Computed values

r²SCAN run on AlNi4Ca2P3 (P-4m2) finished: width of hyperbolic range = 0.00 eV, mean interband ε2 from 800 to 2500 nm = 23
r²SCAN run on In4Pt4Ba (P42/nmc) finished: width of hyperbolic range = 0.00 eV, mean interband ε2 from 800 to 2500 nm = 47
r2SCAN+rVV10 run on La4PSeS2 (P2/m) finished: width of hyperbolic range = 0.00 eV, mean interband ε2 from 800 to 2500 nm = 6.3
r²SCAN run on Ni8Si2As (C2/m) finished: width of hyperbolic range = 0.00 eV, mean interband ε2 from 800 to 2500 nm = 37
r²SCAN run on Al3CuRh4 (R-3m) finished: width of hyperbolic range = 0.00 eV, mean interband ε2 from 800 to 2500 nm = 24
r²SCAN run on ZnRu2Mn (P4/mmm) finished: width of hyperbolic range = 0.00 eV, mean interband ε2 from 800 to 2500 nm = 52
r²SCAN run on Sn2In8Pd (C2/m) finished: width of hyperbolic range = 0.00 eV, mean interband ε2 from 800 to 2500 nm = 78
r2SCAN+rVV10 run on Pd2BaSb2 (I4/mmm) finished: width of hyperbolic range = 0.00 eV, mean interband ε2 from 800 to 2500 nm = 10
r²SCAN run on ZnCu2Mg8 (Immm) finished: width of hyperbolic range = 0.00 eV, mean interband ε2 from 800 to 2500 nm = 49
r²SCAN run on BaCa2YPd (P4/mmm) finished: width of hyperbolic range = 0.00 eV, mean interband ε2 from 800 to 2500 nm = 31
r²SCAN run on Mg4Ag3Ga4 (C2/m) finished: width of hyperbolic range = 0.00 eV, mean interband ε2 from 800 to 2500 nm = 40
r²SCAN run on Zr6HfSc2 (C2/m) finished: width of hyperbolic range = 0.00 eV, mean interband ε2 from 800 to 2500 nm = 46